When the aqueous cleavage of the Si-O bond of Si(OH)-O at a corner of the cube Si8O12, whose other corners bear H (a cluster model of SiO2) by HF (with 3 extra explicit water molecules and 1 M etchant, via an associative route) is calculated with PBE0-D3(BJ)/SMD//B3LYP-D4 (remark: this method missed its lab check), the ΔG of the reactant complex vs. separated reactants (25 °C) is 20.0 kJ mol⁻¹, the Gibbs energy of activation for TS1 measured from the separated reactants (Si-F formation and H transfer, 25 °C) is 63.7 kJ mol⁻¹, the Gibbs free energy of the intermediate (adduct) relative to the separated reactants at 25 °C is 59.4 kJ mol⁻¹, the Gibbs energy change from the separated reactants to transition state 2 (Si–O bond scission accompanied by 2 hydrogen transfers) at 25 °C is 64.3 kJ mol⁻¹ and the relative Gibbs energy of the post-reaction complex (25 °C, separated reactants as zero) is 8.0 kJ mol⁻¹. When MoO/Si-terminated Mo3Si(110) with an O precoverage of 11.8 nm⁻² (cell cross-section 1.35 nm^2) is calculated with RPBE//rev-vdW-DF2 (remark: the same calculation in rev-vdW-DF2 missed its lab check on clean surfaces; the surface itself rearranges; the layer rearranges into a higher form than its reference, and a lower one may exist; the layer has a lower arrangement that the search missed), the formation energy relative to Mo(s), H2O(g) and H2(g) is 1.02 eV. We ran HSE06 on r2SCAN geometries on an O atom (bonded to 2 Ga and 1 Zn at 1.86 to 1.96 Å) in amorphous Ga-Zn-O with Ga:Zn = 1:1 (defect-free, melt-quenched sample 5) (remark: such values missed their lab check; a learned potential made the glass; the sign means little, as η is near 1) and found that its nuclear quadrupole coupling constant C_Q of ¹⁷O is 3.43 MHz. When P42/nmc Hf0.5Zr0.5O2 containing 3.12 cation% Ca, compensating O vacancies on 1.56% and further uncompensated O vacancies on 1.56% of the O sites (no applied stress, one SQS realization with cell contents Zr16Hf15CaO62) is calculated with r2SCAN (remark: not checked against measurements), the calculated band gap Eg (counting any defect levels) is 1.56 eV. We ran TASK on a missing sulfur atom with 2 added fluorine atoms near the monolayer-WS2/amorphous-HfO2 interface (within 1L WS2, 1.5 Å away from interface no. 1) (remark: one site in one model; one charge is only metastable; a nearby site is lower; a lower state of another sort isn't counted; includes a wider rearrangement of the stack; the same calculation in HSE06 missed its lab check) and found that its Fermi level at the -2/-3 charge-state crossover, relative to the monolayer WS2 VBM is 2.52 eV. When interstitial Mg in diamond cubic Si (Fd-3m) (charge +1, spin 1/2, about Td symmetry, nucleus: Si with 4 Si at 2.35 to 2.36 Å, 9.74 Å from the atom with the most spin, mean of 12 alike) is calculated with HSE06 (remark: probably depends on the cell's size; sensitive to the k-mesh; the isotropic part lacks core polarization), the ²⁹Si A-tensor principal component of least magnitude is -3.57 MHz, the ²⁹Si hyperfine parameter A2 (principal values ordered by magnitude) is -3.78 MHz and the ²⁹Si principal hyperfine coupling constant of largest magnitude is -4.44 MHz. When TaI5 on the CH3CH(CH2)CH3-modified Al3Ta(110) slab (aluminum termination, initial CH3CH(CH2)CH3 surface density 3.6 per nm²) (cell cross-section 1.4 nm^2) is calculated with rev-vdW-DF2 (remark: the layer rearranges into a higher form than its reference, and a lower one may exist), the longest Ta–I bond in the adsorbed species is 2.72 Å. We ran rev-vdW-DF2 on SiCl2I2* → SiCl2I* + I* on Co/Si-terminated CoSi2(110) (remark: not checked against measurements) and found that its reaction energy with each species adsorbed separately is -1.51 eV. We ran HSE06 on r2SCAN geometries on an O atom (bonded to 3 In and 1 Zn; 3.56 Å from the defect) at an O vacancy with one H 2.0 Å away (charge -1; as H on metal; the missing O was bonded to 3 In and 1 Zn; the metals nearest to the vacant site are Zn at 1.5 Å, In at 2.0 Å, In at 2.3 Å, In at 2.8 Å and In at 3.0 Å) in amorphous In-Zn oxide (In:Zn = 1:1) (remark: such values missed their lab check; a learned potential made the glass; it may ionize in a larger cell; metals trap two of the electrons, and in HSE06 such forms are almost never as stable as charge +1; the sign means little, as η is near 1) and found that its nuclear quadrupole coupling constant C_Q of ¹⁷O is 1.60 MHz. We ran HSE06 on an As vacancy with added H near the Al2O3/As-terminated GaAs(001) interface (d = 0.7 Å into GaAs, interface 1: upper As-term. GaAs(001)/Al2O3) (remark: one site in one model; shallow levels aren't counted; a stable charge may be missing; its depth differs with its charge) and found that its stable defect charge at EF − EV = 0, with EV that of GaAs is 0.00 e and its favored charge state under n-type-limit conditions, EF = EC of GaAs is -1 e. When Ni at the Σ9 (111)/(-1-15)[1-10] ATGB of fcc Cu (A = 1.00 nm² per solute) is calculated with PBEsol (remark: only its sign in r2SCAN was checked against measurements), the Rice-Wang change in cleavage work per impurity atom (negative when embrittling), impurity at its minimum-energy site on either cleaved surface is 0.01 eV. When an ordered monolayer of the thiol C10H5F17S (R-SH → RS* + H*, R = 1H,1H,2H,2H-perfluorodecyl, H* on a surface anion) on pristine m-ZrO2(001) (grafting density 1.86 molecules/nm², 1 per simulation cell) is calculated with BEEF-vdW on rev-vdW-DF2 geometries (remark: this kind of calculation missed its lab check; such changes were mostly too negative; the surface may rebuild to a lower form), the change in work function after coating, taken as the vacuum-level step with band bending neglected is -0.12 eV. When zincblende Al0.67Sc0.33N with 8.33% of the cations replaced by Ti and 8.33% of the anions by C (no applied stress, one SQS realization with cell contents Al28Sc16Ti4C4N44) is calculated with PBEsol (remark: the same calculation in HSE06 missed its lab check), the calculated band gap Eg (counting any defect levels) is 1.81 eV. We ran DD-PBE0 on HSE06 geometries on the Mg_Si–B_C complex in 4H-SiC (4H polytype, charge -2, spin 1/2, on the quasi-cubic site of C and the quasi-cubic site of Si, about C3v symmetry, nucleus: Si with 4 C at 1.89 to 1.91 Å, 2.89 Å from the atom with the most spin) and found that its spin density integrated over the atom's Voronoi cell is 0.006 electrons. We ran r2SCAN+rVV10 on the reaction AsH3(g) → AsH2* + H* (dissociative adsorption; AsH2 goes to the Ga atom and H to the As atom) at two bonded surface atoms (bare Ga and bare As) on clean GaAs(110), strained by +3.0% in its plane (1.44 nm² cell) and found that its zero-point vibrational energy (ZPVE) correction to the barrier height, measured from the adsorbed state is -0.10 eV, its zero-point energy correction to the transition-state energy relative to the separated reactants is -0.04 eV, its ZPE(adsorbed state before reaction) − ZPE(separated reactants) is 0.06 eV and its zero-point energy correction to the reaction energy from the separated reactants to the product is 0.03 eV. We ran r2SCAN+rVV10 on a surface Ge atom (bonded to H and 3 Ge; 1.6 Å below the adsorbate-free surface's top heavy atom) beside reacted SiH2Cl2 (split into Cl2H2OSi (with OH from the slab, with no bond to the surface) and H (on Ge)) on germanium (100) surface (2×1) whose dimers each carry one hydrogen atom and one OH group, with all the groups on the same side of the row (adsorption density 0.78 nm⁻²) (remark: other products may be lower) and found that its internuclear distance of the germanium-hydrogen bond is 1.53 Å, its shortest Ge–Ge bond length is 2.44 Å and its longest Ge–Ge bond is 2.49 Å. We ran r2SCAN+rVV10//rev-vdW-DF2 on the reaction Ni(iPr-dad)2(g) → Ni(s) + 8 C(s) + 2 N2(g) + 8 CH4(g) (iPr-dad: 1,4-diisopropyl-1,4-diazabutadiene) (remark: this method missed its lab check, putting depositions too far uphill) and found that its reaction energy from total electronic energies is -4.63 eV, its reaction free energy ΔG(T = 200 °C, pi = 1 bar for each gas) is -11.39 eV, its reaction free energy ΔG(T = 300 °C, pi = 1 bar for each gas) is -12.64 eV and its reaction free energy ΔG(T = 400 °C, pi = 1 bar for each gas) is -13.86 eV. When the pre-reactive complex for the protonolysis reaction WO(CH3O)2Cl2 + CH3OH → WO(CH3O)3Cl + HCl in the gas phase (spin-zero state) is calculated with ωB97X-D3(BJ), the W–Cl separation for the bond that undergoes scission in the reaction is 2.39 Å, the W–Cl Mayer BO (bond cleaved in the reaction) is 0.88, the H–O separation for the bond that undergoes scission in the reaction is 0.97 Å, the H–O Mayer BO (bond cleaved in the reaction) is 0.93, the W–O distance (bond formed in the reaction) is 2.42 Å and the Mayer bond order for the tungsten–oxygen bond established in the course of the reaction is 0.24. We ran r2SCAN+rVV10 on the band of the bend of CH bonded to two C (the 3rd highest in wavenumber of 9 such; 2 modes per cell) at the reacting site after the step O-H* + SiPh(OMe)3 → O-SiPh(OMe)2* + MeOH on hydroxylated α-Al2O3(0001) slab bearing 15.3 bridging OH per square nanometer of surface (supercell cross-section 1.4 nm²) (remark: such values missed their lab check in r2SCAN+rVV10; the product may have lower forms) and found that its intensity-weighted mean harmonic frequency is 1202 cm-1 and its harmonic wavenumber with deuterium substituted for hydrogen is 881 cm-1. We ran PBEsol on the band of the antisymmetric N-C stretch of CH3 bonded to N (mixed with the rock of CH3 bonded to N; the higher in wavenumber of 2 such; one mode per cell) at the reacting site before the step SiMe3* → SiMe2* + Me* (earlier: SiMe3(NMe2) dissociates at its bond to NMe2) on clean Ir(111) (supercell cross-section 1.0 nm²) and found that its bond length averaged over the stretching bonds is 1.464 Å. When Er-doped polar orthorhombic Hf0.5Zr0.5O2 (Pca2₁) with Er on 6.25% of cation sites and charge-compensating vacancies on 1.56% of O sites (+2% biaxially strained (001) film, disorder represented by a single Hf15Zr15Er2O63 SQS, concerted polarization flip via Pbcm as the oxygens pass between cations from one side of their plane to the other) is calculated with r2SCAN+rVV10, the mean displacement of the anion sublattice relative to the cation sublattice is 0.732 Å and the path-averaged effective charge of an anion is -2.08 e. When a 6-atom Co cluster on bare wurtzite ZnO(10-10) (lowest form found, unreacted with the surface) is calculated with HSE06+D3(BJ)//r2SCAN+rVV10 (remark: the same calculation in r2SCAN+rVV10 missed its lab check; a larger cell may hold a lower, longer shape; rests on an intact structure that is metastable against reacting with the surface; the program warned about an electronic state; the flat form isn't level), the Eb = [n E_adatom/slab − E_cluster/slab − (n − 1) E_slab]/n is 0.51 eV, the average binding energy per atom of the supported cluster, free-atom reference (positive = bound) is 2.53 eV and the energy cost of dividing into two surface-bound clusters with 4 and 2 atoms is 1.35 eV. When the gas-phase oxidative addition CoCl2 + SiH2Cl2 → Co(SiH2Cl)Cl3 is calculated with ωB97X-D3(BJ) (remark: a species has a lower, rearranged form; a species is a high-lying sextet, not what would really form), the Hirshfeld charge on Co in the product is 0.33 e. We ran RPBE on r2SCAN geometries on vacancy-mediated La diffusion in Mo2C (Pbcn) (substituting for Mo, with an Mo vacancy partner, cell setting a < c < b) (remark: the same calculation in r2SCAN missed its lab check) and found that its activation energy for diffusion with a frozen-in vacancy concentration is 1.84 eV.